At the ωB97M-V//ωB97X-D3(BJ) level, the gas-phase dissociative ionization e⁻ + TiCl4(SMe2) → TiCl3(SMe2)⁺ + Cl + 2 e⁻ (remark: not checked against measurements) shows a thermochemical threshold at 0 K of 10.45 eV.